DFT results

[r2SCAN+rVV10] La/N co-doped BaZrO3 perovskite (1 La replacing Ba and 1 N replacing O per 8 f.u.), lowest arrangement found, stress-free, space group C2 (remark: not checked against measurements): effective coordination number (ECN) of lanthanum = 8.7, greatest distance of any La atom from its ideal site = 0.19 Å, average Zr bond length = 2.105 Å, length of the shortest bond to any zirconium atom = 2.069 Å, effective coordination number (ECN) of zirconium = 6, greatest distance of any Zr atom from its ideal site = 0.05 Å
[r2SCAN+rVV10] antipolar orthorhombic (Pbca) ZrO2 with La on 12.5% of the cation sites and W on 6.25% of the cation sites, stress-free, one quasi-random Zr26La4W2O64 cell: effective CN of La = 6.9, average bond length of La = 2.388 Å, effective CN of Zr = 6.6, average bond length of Zr = 2.152 Å, effective CN of W = 5.8, average bond length of W = 1.943 Å